{"formula": "Ga6 Mg12 Sn1", "sg": "R-3", "xc": "r2SCAN meta-GGA", "interband part of Im ε(ω) at a photon energy of 3 eV": 7.5, "interband part of Im ε(ω) at a photon energy of 5 eV": 1.6}
{"formula": "Ti5Ru", "sg": "P63/mmc", "xc": "r2SCAN meta-GGA", "interband part of Im ε(ω) at a photon energy of 3 eV": 19, "interband part of Im ε(ω) at a photon energy of 5 eV": 9.0}
{"formula": "C1 Ge1 Mn3", "sg": "Pm-3m", "xc": "r2SCAN meta-GGA", "interband part of Im ε(ω) at a photon energy of 0.5 eV": 49, "interband part of Im ε(ω) at a photon energy of 0.75 eV": 37, "interband part of Im ε(ω) at a photon energy of 1 eV": 56, "interband part of Im ε(ω) at a photon energy of 1.25 eV": 40, "interband part of Im ε(ω) at a photon energy of 1.5 eV": 27, "interband part of Im ε(ω) at a photon energy of 2 eV": 19}
{"formula": "Ca2Rh2AsP", "sg": "Pmc21", "xc": "r2SCAN meta-GGA", "interband part of Im ε(ω) at a photon energy of 3 eV": 10, "interband part of Im ε(ω) at a photon energy of 5 eV": 5.6}
{"formula": "As2 Co1 La1 Ni1", "sg": "P4/nmm", "xc": "r2SCAN meta-GGA", "interband part of Im ε(ω) at a photon energy of 3 eV": 12, "interband part of Im ε(ω) at a photon energy of 5 eV": 8.5}
{"formula": "As2 C1 N1 Zr4", "sg": "P-3m1", "xc": "r2SCAN meta-GGA", "interband part of Im ε(ω) at a photon energy of 3 eV": 15, "interband part of Im ε(ω) at a photon energy of 5 eV": 8.5}
{"formula": "Se5 Y2", "sg": "Cmcm", "xc": "r²SCAN+rVV10", "interband part of Im ε(ω) at a photon energy of 3 eV": 3.0, "interband part of Im ε(ω) at a photon energy of 5 eV": 10}
{"formula": "Zn2 Zr1", "sg": "P6/mmm", "xc": "r2SCAN meta-GGA", "interband part of Im ε(ω) at a photon energy of 3 eV": 9.7, "interband part of Im ε(ω) at a photon energy of 5 eV": 12}